DFT results

According to PBEsol, diffusion of the pair of substitutional Zn and a vacancy on Al sites along the coincidence interface of Al3Sc(111) with O-terminated α-quartz SiO2(0001) (matched at 3:4 surface cells, rotated by 30°, SiO2 strained by 1.7% and 1.7%) (remark: the same calculation in r2SCAN missed its lab check; an idealized interface; a lower structure may exist) has a defect segregation energy with respect to bulk Al3Sc (negative = bound) of -1.93 eV.